Simulation summary

Calculations on Te-site Sb (SbTe) (next to 2 Cd and 2 Zn) in Cd2Zn2SeTe3 (space group P-4m2, No. 115) (1 out of 12) with rev-vdW-DF2 (remark: doubtful: it includes the strain energy of another functional's geometry) yield a substitutional energy of 1.35 eV.
Calculations on Ir4Pt5 (space group I4/mmm, No. 139) with DFT (PBEsol) (remark: without LO-TO splitting) yield a highest Γ-point phonon frequency of 188 cm^-1.